Simulation summary

Calculations on Si-site Ga in W2Si in #140 (1/8 substitution) with rSCAN (remark: doubtful: it includes the strain energy of another functional's geometry) yield a substitution energy E_sub of 1.16 eV.

Calculations on Ta-site Nb in BaTa2O6 in #12 (1/12 substitution) with SOGGA (remark: doubtful: it includes the strain energy of another functional's geometry) yield a substitution energy E_sub of 0.40 eV.

With rVV10, we obtain for Br-site S in HPbSeBr in #12 (1/6 substitution) a substitution energy E_sub of 1.97 eV.

With r2SCAN, we obtain for V substituting for Ti in Ti2C in I41/amd (1 in 16) a substitution energy E_sub of 0.51 eV.

With LDA, we obtain for Zr substituting for Al (site 1 of 2) in D022 TiAl3 in I4/mmm (1 in 27) (remark: doubtful: it includes the strain energy of another functional's geometry) a substitution energy E_sub of 0.47 eV.

Calculations on Sb-site Sn (next to 4 Al) in ordered In0.4Al0.6As0.6Sb0.4 in #44 (1/10 substitution) with AM05 (remark: doubtful: it includes the strain energy of another functional's geometry) yield a substitution energy E_sub of 1.22 eV.

With r2SCAN, we obtain for Hf-site Mn in HfCuSn in #129 (1/8 substitution) (remark: doubtful: it includes the strain energy of another functional's geometry) a substitution energy E_sub of 1.15 eV.

Calculations on Ga substituting for Pt in CoPtGe4 in R-3m (1 in 4) with HSE06 (remark: doubtful: it includes the strain energy of another functional's geometry) yield a substitution energy E_sub of 2.24 eV.